First-principles data

- Li₂MnSn₃O₈ (space group R-3m): r2SCAN+U separation of the two highest valence bands in the VBM spin channel 0.00 eV
- Fe6Rh5Pt (space group P2/m): r2SCAN net magnetic moment μ 2.1 Bohr magnetons per atom
- Mo₃Te₄Se₂ (space group P3m1): r2SCAN+rVV10 ∂E_g/∂p 47.1 meV/GPa, calculated change in band gap per unit volumetric strain -1.46 eV, calculated derivative of the smallest direct gap with respect to ln V -1.46 eV, bulk modulus (K) 31.0 GPa
- KTlZrBr6 (space group P-31c): r2SCAN+rVV10 Br 4p electron count per atom (filled states) 5.4, occupied Br 4p band center relative to the valence band maximum -1.52 eV